Computed values

| Formula | Symmetry | Functional | Result | measured |
|---|---|---|---|---|
| romarchite (SnO) | - | DFT-HSE06 | computed least direct gap 2.71 eV | smallest direct gap = 2.27 eV |
| TiTe2O6 | C2 | DFT-HSE06 | computed least direct gap 4.22 eV; density 4.07 g/cm³ | - |
| antifluorite K₂O | Fm3̄m | DFT-r2SCAN | computed least direct gap 2.76 eV | - |
| ScBO₃ | C2/c | DFT-HSE06 | computed least direct gap 6.47 eV | - |